Computed values

According to transition-state theory on r²SCAN+rVV10 (no better than guessing on published processes), the initial uptake of dicarbonyl(cyclopentadienyl)(ethyl)ruthenium after the inhibitor aniline (100 Pa; a layer with a one-molecule gap in each cell wherever it stays) on bare Ru(0001) versus methylated amorphous SiO₂ (SiOCH model) with 2.8 Si-CH₃ per nm² and 1.4 OH per nm² (precursor at 10 Pa) (remark: this method missed its lab check on sticking probabilities; first steps on ideal surfaces, not a film's selectivity; one patch of a glass that a learned potential made; the slab may have a lower form; this approach missed its lab check on selectivity; uptake on Ru(0001) may be too high; uptake on SiOCH is rough) has a log10[uptake rate on Ru(0001) / uptake rate on SiOCH] at 150 °C of 15.0, a log10[uptake rate on Ru(0001) / uptake rate on SiOCH] at 250 °C of 12.3 and a log10[uptake rate on Ru(0001) / uptake rate on SiOCH] at 350 °C of 10.4.